First-principles data

According to r²SCAN-D4//ωB97X-D3(BJ), gaseous MoH3Cl (remark: the singlet is spin-contaminated, so the true gap may be twice this) has an ES − ET of 52.2 kJ/mol. At the ωB97M-V//ωB97X-D3(BJ) level, gaseous Ir(OOH)Cl2 (remark: a ground state's spin is unsure; strong spin-orbit coupling is left out) shows an ES − ET of 1.3 kJ/mol. According to r²SCAN-D4//ωB97X-D3(BJ), gaseous Ru(SiHCl2)Cl3 has an ES − ET of 2.3 kJ/mol.